a mean-field microkinetic model on r2SCAN+rVV10//rev-vdW-DF2 (worse than guessing on published processes) gives IrSi deposition on the Si-terminated (011) face of IrSi (indexed with b < a < c) by thermal ALD with successive exposures to (η5-cyclopentadienyl)bis(η2-ethene)iridium(I) and SiH4 (doses: 10 Pa for 2 s then 100 Pa for 10 s, with 5 s purges) (remark: this model missed its lab check; growth from the precursor alone may be false; the model has no sink for the precursor's carbon, so any that stays limits growth; no growth of IrSi, with solid SiC favoured; that may be false, as this functional puts deposition too far uphill; not yet steady) a net Ir growth per cycle (100 °C) of 0.00 atoms/nm² and a net Si growth per cycle (100 °C) of 0.00 atoms/nm².